{"formula": "Zn₂Ga₂O₅", "sg": "#160", "case": "(112̄6) facet", "xc": "r2SCAN", "specific surface energy [J/m^2]": 1.3}